Computed values

| Compound | Space group | Functional | Result |
|---|---|---|---|
| Ba₃P₂S₈ | No. 14 | r²SCAN+rVV10 | electron density-of-states effective mass 0.59 m_e; CB effective density of states at 300 K 1.1e+19 per cm³; CB1–CB2 separation 0.18 eV; hole eff. mass 1.1 m_e; density of states effective mass of holes 1.4 m_e; VB effective density of states at 300 K 4e+19 per cm³ |
| Pt₂GeSi | No. 11 | r2SCAN | elastic modulus c44 80.5 GPa; elastic modulus c55 92.3 GPa; elastic modulus c66 55.2 GPa; elastic modulus c15 7.9 GPa; elastic modulus c25 3.3 GPa; elastic modulus c35 -14.4 GPa |
| Mg3Pd12Cu | P4/mmm | r2SCAN | Pd 4d PDOS at EF (states/eV/Pd atom) 1.08; Cu 3d PDOS at EF (states/eV/Cu atom) 0.16 |
| BaCr(PO₄)₂ | No. 147 | r²SCAN+U | linear pressure coefficient of Eg 20.3 meV/GPa; calculated volume deformation potential of the band gap aV -1.21 eV; calculated V(∂Eg^dir/∂V) -0.96 eV; volume dependence of the magnetic moment, ∂ln m/∂ln V 0.24; modulus of hydrostatic compression 59.8 GPa |
| Hf₆ZnSn₂ | No. 189 | r2SCAN | optical reflectivity R at 450 nm 47 %; optical reflectivity R at 550 nm 56 %; optical reflectivity R at 633 nm 55 %; optical reflectivity R at 650 nm 55 % |
| Sc₂Co₃Rh | No. 194 | r2SCAN | lightness in the CIE L*a*b* color space 80; a* value 0.00; b* coordinate in CIELAB colour space -4; C* (CIELAB color) 4 |
| LiInRh₄O₈ | No. 216 | r2SCAN | oxygen 2p occupation number per atom 4.9; occupied O 2p band center relative to the valence band maximum -4.69 eV |
| FrAgS | Cmcm | r²SCAN+rVV10 | energy spacing of the two uppermost valence bands 0.66 eV |